Computed values

| crystal | space group | case | theory | remark | calculated occupied-unoccupied gap [eV] |
|---|---|---|---|---|---|
| HfZrS4 | P-3m1 | Sb substituting for S (next to 3 Hf), 1 in 16 | LDA | doubtful: the moment doesn't fit the electron count, so bands are partly filled on this k-mesh | 0.000 |